DFT-r2SCAN gives Ge3SiO8 in P3121 a bulk modulus of 43 GPa.